First-principles data

Calculations on Cd2GeAs4 (space group Pnma) with r2SCAN yield a rms displacement at 298 K (As, a) of 0.106 Å, a rms displacement at 298 K (As, b) of 0.104 Å and a rms displacement at 298 K (As, c) of 0.105 Å. With r2SCAN+U, we obtain for MgNiO9Ti3Zn (space group P3, No. 143) a rms displacement at 298 K (Ti, c) of 0.063 Å, a rms displacement at 298 K (Ti, perpendicular to c) of 0.062 Å, a rms displacement at 298 K (O, c) of 0.074 Å and a rms displacement at 298 K (O, perpendicular to c) of 0.070 Å. With r2SCAN+U, we obtain for InMgMnO4 (space group P4122, No. 91) a rms displacement at 298 K (Mg, c) of 0.084 Å, a rms displacement at 298 K (Mg, perpendicular to c) of 0.071 Å, a rms displacement at 298 K (Mn, c) of 0.069 Å, a rms displacement at 298 K (Mn, perpendicular to c) of 0.062 Å, a rms displacement at 298 K (In, c) of 0.068 Å and a rms displacement at 298 K (In, perpendicular to c) of 0.068 Å. Calculations on 1T-zirconium(IV) sulfide (space group P-3m1, No. 164) with r2SCAN+rVV10 yield a rms displacement at 298 K (Zr, c) of 0.140 Å, a rms displacement at 298 K (Zr, perpendicular to c) of 0.080 Å, a rms displacement at 298 K (S, c) of 0.111 Å and a rms displacement at 298 K (S, perpendicular to c) of 0.091 Å. With r2SCAN+rVV10, we obtain for MnRb2S2 (space group Ibam, No. 72) a rms displacement at 298 K (S, a) of 0.151 Å, a rms displacement at 298 K (S, b) of 0.141 Å and a rms displacement at 298 K (S, c) of 0.122 Å. Calculations on SrCoGe2O6 (space group C2/c) with r2SCAN+U yield a rms displacement at 298 K (Ge, a) of 0.064 Å, a rms displacement at 298 K (Ge, b) of 0.072 Å, a rms displacement at 298 K (Ge, c) of 0.069 Å, a rms displacement at 298 K (O, a) of 0.087 Å, a rms displacement at 298 K (O, b) of 0.089 Å and a rms displacement at 298 K (O, c) of 0.086 Å. With r2SCAN, we obtain for BeCl4Li2 (space group Pnma, No. 62) a rms displacement at 298 K (Li, a) of 0.178 Å, a rms displacement at 298 K (Li, b) of 0.183 Å, a rms displacement at 298 K (Li, c) of 0.180 Å, a rms displacement at 298 K (Be, a) of 0.126 Å, a rms displacement at 298 K (Be, b) of 0.128 Å and a rms displacement at 298 K (Be, c) of 0.108 Å. With r2SCAN, we obtain for body-centered orthorhombic beryllium hydride a rms displacement at 298 K (Be, a) of 0.114 Å, a rms displacement at 298 K (Be, b) of 0.106 Å, a rms displacement at 298 K (Be, c) of 0.106 Å, a rms displacement at 298 K (H, a) of 0.155 Å, a rms displacement at 298 K (H, b) of 0.175 Å and a rms displacement at 298 K (H, c) of 0.180 Å. Calculations on Br6CoZr (space group C2/c, No. 15) with r2SCAN+U+rVV10 yield a rms displacement at 298 K (Co, a) of 0.143 Å, a rms displacement at 298 K (Co, b) of 0.133 Å, a rms displacement at 298 K (Co, c) of 0.151 Å, a rms displacement at 298 K (Zr, a) of 0.126 Å, a rms displacement at 298 K (Zr, b) of 0.124 Å and a rms displacement at 298 K (Zr, c) of 0.148 Å. Calculations on Ge3O4 (space group Pbam, No. 55) with r2SCAN yield a rms displacement at 298 K (Ge, a) of 0.080 Å, a rms displacement at 298 K (Ge, b) of 0.089 Å, a rms displacement at 298 K (Ge, c) of 0.073 Å, a rms displacement at 298 K (O, a) of 0.086 Å, a rms displacement at 298 K (O, b) of 0.097 Å and a rms displacement at 298 K (O, c) of 0.073 Å. With r2SCAN+rVV10, we obtain for MnAsSe4 (space group C2/m) a rms displacement at 298 K (Mn, a) of 0.136 Å, a rms displacement at 298 K (Mn, b) of 0.084 Å, a rms displacement at 298 K (Mn, c) of 0.080 Å, a rms displacement at 298 K (As, a) of 0.152 Å, a rms displacement at 298 K (As, b) of 0.089 Å and a rms displacement at 298 K (As, c) of 0.088 Å. With r2SCAN, we obtain for ZnP2 (space group Pna21) a rms displacement at 298 K (Zn, a) of 0.089 Å, a rms displacement at 298 K (Zn, b) of 0.091 Å, a rms displacement at 298 K (Zn, c) of 0.092 Å, a rms displacement at 298 K (P, a) of 0.081 Å, a rms displacement at 298 K (P, b) of 0.078 Å and a rms displacement at 298 K (P, c) of 0.079 Å. With r2SCAN, we obtain for LaScTeO6 (space group P-31c) a rms displacement at 298 K (La, c) of 0.068 Å, a rms displacement at 298 K (La, perpendicular to c) of 0.087 Å, a rms displacement at 298 K (Sc, c) of 0.093 Å, a rms displacement at 298 K (Sc, perpendicular to c) of 0.066 Å, a rms displacement at 298 K (Te, c) of 0.069 Å and a rms displacement at 298 K (Te, perpendicular to c) of 0.060 Å. Calculations on Cu2GdO4 (space group C2/c, No. 15) with r2SCAN yield a rms displacement at 298 K (O, a) of 0.080 Å, a rms displacement at 298 K (O, b) of 0.067 Å and a rms displacement at 298 K (O, c) of 0.079 Å. Calculations on AlBiCo2Nb2 (space group I-42d, No. 122) with r2SCAN yield a rms displacement at 298 K (Nb, c) of 0.060 Å, a rms displacement at 298 K (Nb, perpendicular to c) of 0.061 Å, a rms displacement at 298 K (Co, c) of 0.063 Å, a rms displacement at 298 K (Co, perpendicular to c) of 0.062 Å, a rms displacement at 298 K (Al, c) of 0.067 Å and a rms displacement at 298 K (Al, perpendicular to c) of 0.072 Å. Calculations on Ba2HfO2S2 (space group I4/mmm) with r2SCAN yield a rms displacement at 298 K (Ba, c) of 0.100 Å, a rms displacement at 298 K (Ba, perpendicular to c) of 0.080 Å, a rms displacement at 298 K (Hf, c) of 0.071 Å, a rms displacement at 298 K (Hf, perpendicular to c) of 0.076 Å, a rms displacement at 298 K (O, c) of 0.098 Å and a rms displacement at 298 K (O, perpendicular to c) of 0.088 Å. Calculations on wurtzstannite copper zinc tin sulfide with r2SCAN yield a rms displacement at 298 K (Cu, a) of 0.125 Å, a rms displacement at 298 K (Cu, b) of 0.125 Å, a rms displacement at 298 K (Cu, c) of 0.119 Å, a rms displacement at 298 K (Zn, a) of 0.107 Å, a rms displacement at 298 K (Zn, b) of 0.108 Å and a rms displacement at 298 K (Zn, c) of 0.106 Å. Calculations on rhombohedral boron carbide with r2SCAN yield a rms displacement at 298 K (B, c) of 0.056 Å, a rms displacement at 298 K (B, perpendicular to c) of 0.056 Å, a rms displacement at 298 K (C, c) of 0.054 Å and a rms displacement at 298 K (C, perpendicular to c) of 0.058 Å. Calculations on In2Mg4N (space group I41/amd, No. 141) with r2SCAN yield a rms displacement at 298 K (Mg, c) of 0.100 Å, a rms displacement at 298 K (Mg, perpendicular to c) of 0.103 Å, a rms displacement at 298 K (In, c) of 0.089 Å, a rms displacement at 298 K (In, perpendicular to c) of 0.090 Å, a rms displacement at 298 K (N, c) of 0.081 Å and a rms displacement at 298 K (N, perpendicular to c) of 0.083 Å. Calculations on AgI4LiMn (space group I-4, No. 82) with r2SCAN+U+rVV10 yield a rms displacement at 298 K (Li, c) of 0.202 Å, a rms displacement at 298 K (Li, perpendicular to c) of 0.211 Å, a rms displacement at 298 K (Ag, c) of 0.227 Å, a rms displacement at 298 K (Ag, perpendicular to c) of 0.227 Å, a rms displacement at 298 K (Mn, c) of 0.176 Å and a rms displacement at 298 K (Mn, perpendicular to c) of 0.188 Å. With r2SCAN, we obtain for Sr2NF (space group R-3m) a rms displacement at 298 K (Sr, c) of 0.088 Å, a rms displacement at 298 K (Sr, perpendicular to c) of 0.086 Å, a rms displacement at 298 K (N, c) of 0.103 Å, a rms displacement at 298 K (N, perpendicular to c) of 0.087 Å, a rms displacement at 298 K (F, c) of 0.118 Å and a rms displacement at 298 K (F, perpendicular to c) of 0.141 Å. With r2SCAN, we obtain for ClErO3Se (space group Pnma, No. 62) a rms displacement at 298 K (Cl, a) of 0.125 Å, a rms displacement at 298 K (Cl, b) of 0.178 Å, a rms displacement at 298 K (Cl, c) of 0.117 Å, a rms displacement at 298 K (O, a) of 0.133 Å, a rms displacement at 298 K (O, b) of 0.108 Å and a rms displacement at 298 K (O, c) of 0.122 Å. With r2SCAN, we obtain for BaCClNS (space group P21/m, No. 11) a rms displacement at 298 K (N, a) of 0.120 Å, a rms displacement at 298 K (N, b) of 0.153 Å, a rms displacement at 298 K (N, c) of 0.174 Å, a rms displacement at 298 K (S, a) of 0.120 Å, a rms displacement at 298 K (S, b) of 0.161 Å and a rms displacement at 298 K (S, c) of 0.141 Å. Calculations on α-magnesium sulphate with r2SCAN yield a rms displacement at 298 K (Mg, a) of 0.089 Å, a rms displacement at 298 K (Mg, b) of 0.078 Å, a rms displacement at 298 K (Mg, c) of 0.078 Å, a rms displacement at 298 K (S, a) of 0.060 Å, a rms displacement at 298 K (S, b) of 0.064 Å and a rms displacement at 298 K (S, c) of 0.073 Å.